Computed values

With r2SCAN+U, we obtain for Fe(TeO3)F (0 0 1) (space group P21/c, #14) (F termination above FeO) an out-of-plane displacement of outer fluorine atoms (positive away from the slab centre) of 0.44 angstrom.
Calculations on RbInS2 (0 0 1) (space group C2/c, #15) (S termination above Rb) with r2SCAN+rVV10 yield an out-of-plane displacement of outer sulfur atoms (positive away from the slab centre) of 0.03 angstrom.